| Compound | Symmetry | Case | Method | Remark | Result |
|---|---|---|---|---|---|
| La4Ir2Rh | C2/m | (001) slab, slab thickness = 12.6 Å | vdW-DF2 | - | average DOS within approximately ±0.2 eV of the Fermi level 0.616 states/eV per atom |
| Ti3W2Zn | P4/mmm | (110) slab, slab thickness = 4.5 Å | r2SCAN+SOC | - | average DOS within approximately ±0.2 eV of the Fermi level 1.422 states/eV per atom |
| WRhPt | Imm2 | (100) slab, slab thickness = 4.1 Å | DFT-LDA | - | average DOS within approximately ±0.2 eV of the Fermi level 1.034 states/eV per atom |
| Fe2HfSi2 | Pbcm | (010) slab, slab thickness = 13.9 Å | vdW-DF-C09 | - | average DOS within approximately ±0.2 eV of the Fermi level 0.606 states/eV per atom; spin polarization near the Fermi level -2.91 %; largest local magnetic moment (spin contribution) 1.279 Bohr magnetons |
| Nb5W3 | P4/mmm | - | MS-B86bl | - | average DOS within approximately ±0.2 eV of the Fermi level 0.851 states/eV per atom |
| Sr3MgIn2 | P4/mmm | (110) slab, slab thickness = 8.6 Å | vdW-DF-cx | - | average DOS within approximately ±0.2 eV of the Fermi level 0.951 states/eV per atom |
| Ir4Pt5 | I4/mmm | - | DFT (PBEsol) | - | average DOS within approximately ±0.2 eV of the Fermi level 1.541 states/eV per atom; VRH shear modulus G 125.4 GPa; polycrystalline Young's modulus (Hill) 333.2 GPa; second-order elastic constant C11 496.9 GPa; second-order elastic constant C12 213.8 GPa; second-order elastic constant C13 252.7 GPa |
| V5Cr3 | - | (110) slab, approximately 8 Å thick, with Ti on the outermost Cr sites | r2SCAN meta-GGA | doubtful | average DOS within approximately ±0.2 eV of the Fermi level 1.277 states/eV per atom |
| TaWN2 | Cmc21 | (110) surface, 4.1 Å film | HSE06 hybrid DFT | - | average DOS within approximately ±0.2 eV of the Fermi level 0.343 states/eV per atom |
| Sn (tin) | P63/mmc | (0001) slab, H-capped slab of thickness 22.7 Å | PBEsol+D3 | - | average DOS within approximately ±0.2 eV of the Fermi level 0.025 states/eV per atom |
| Ni3Sn | P63/mmc | - | DFT (PBEsol) | - | average DOS within approximately ±0.2 eV of the Fermi level 0.586 states/eV per atom |
| CaAuAs | P-6m2 | - | HSE06 hybrid DFT | - | average DOS within approximately ±0.2 eV of the Fermi level 0.189 states/eV per atom; average v_F 5.087 10⁵ m/s |
| Ta2WMn | P4/mmm | - | PBEsol+SOC | - | average DOS within approximately ±0.2 eV of the Fermi level 0.572 states/eV per atom |
| Ru2CoNi2Al5 | P4mm | - | OFR2 | - | average DOS within approximately ±0.2 eV of the Fermi level 0.389 states/eV per atom |
| TiTaW | P3m1 | (11-20) slab, slab thickness = 6.8 Å | DFT (PBEsol) | - | average DOS within approximately ±0.2 eV of the Fermi level 1.251 states/eV per atom |
| Ca5Zn4Ga | P4/mmm | - | N12 | - | average DOS within approximately ±0.2 eV of the Fermi level 0.643 states/eV per atom |